DFT results

Compound  Space group  Case  Functional  Remark  Result
tetragonal ordered AgCl0.75Br0.25  I-42m  +1.5% uniaxial strain along [001]  HSE06  -  theoretical band gap 2.63 eV
orthorhombic Sr2Mg3O5  Immm  -  r²SCAN  -  mean electronic relative permittivity 3.432; long-wavelength refractive index (mean over directions) 1.853
rhombohedral Ni5Pd  R32  -  r²SCAN  -  theoretical band gap 0.00 eV
monoclinic ordered Cs0.2K0.8H  C2/m  -1.5% biaxial strain in the (001) plane  MACE-MPA-0 (machine-learned potential)  -  energy relative to the unstrained cell 1.310 meV/atom; mean in-plane stress, positive in tension -0.582 GPa
monoclinic ordered Mg0.25Cd0.25Zn0.5Te0.75S0.25  Cm  -  PET-OMAD-S (machine-learned potential)  -  formation energy -0.56 eV per atom
rhombohedral ZnCrF6  R-3  +1.2% uniaxial strain along [0001]  HISS  -  lowest optical phonon at the zone centre (negative if imaginary) 91.31 cm⁻¹
orthorhombic CdHg2Te3  Cmc2_1  -  HLE17  doubtful: the gap is so narrow that the bands may be inverted  electron effective mass 0.03 electron masses
half-Heusler YNiBi  F-43m  -  PBEsol  -  volume 21.7 Å³ per atom